substitutional indium (In_Al) near the interface in an amorphous Al2O3-on-In3GaZn2O8 stack, both layers amorphous, 1.0 Å into the amorphous Al2O3 from interface 2, at a site bonded to 5 O; r2SCAN meta-GGA (remark: one site in one model; shallow levels aren't counted); stable charge across the gap of amorphous In3GaZn2O8: 0.00 e
substitutional silicon (Si_Hf) near the interface in an amorphous HfO2-on-In3GaZn2O8 stack, both layers amorphous, 6.2 Å into the amorphous HfO2 from interface 1, at a site bonded to 6 O; HISS (remark: one site in one model; shallow levels aren't counted); stable charge across the gap of amorphous In3GaZn2O8: 0.00 e